Computed values

compound; symmetry; case; theory; remark; mean electron effective mass [electron masses]
orthorhombic ZnSiN2; Pna21; +1.5% shear strain between [001] and [100]; DFT (PBEsol); -; 0.33
BaLaNO; R3m; -0.8% (0001) biaxial strain; DFT (PBEsol); -; 0.73
GaAl4AsSb4; Imm2; at 1 GPa; revTPSS; -; 0.12
ClHLi2; R-3m; +1% (0001) biaxial strain; DFT (PBEsol); -; 0.46
CdHgS4Zn2; Ama2; -; DFT (PBEsol); -; 0.10
AsCaMgPSr; Cmc2_1; +3.6% (100) biaxial strain; PBEsol+D3(BJ); -; 0.15
C10H10I2CdN6O2; P-1; -; DFT-LDA; doubtful; 4.27
Cu2MgSiTe4; I-42m; -; TASK; -; 0.46
Bi2InLaO6; R3; -; r2SCAN meta-GGA; -; 0.96
MoS3SeW; -; 2D slab, +1% in-plane uniaxial strain perpendicular to the shortest lattice vector; DFT (PBEsol); -; 0.42
BrHOPb; P6_3mc; -; HSE12; -; 0.45
Ga4TeSe2S; P3m1; -; rev-vdW-DF2; doubtful: the gap is so narrow that the bands may be inverted; 0.11
C12H12S4; P2_1/c; at 8 GPa; HSE06+D3(BJ); doubtful: the cell isn't fully relaxed; 3.55
ClF6K; R-3m; +1.6% biaxial (11-20) strain at constant perpendicular cell length; HSE06 hybrid DFT; doubtful; 1.80
CsSe2Yb; P6_3/mmc; -; DFT (PBEsol); -; 0.43
C10H8Cl2F2N2Pt; P-1; at 1.5 GPa; HISS; -; 2.20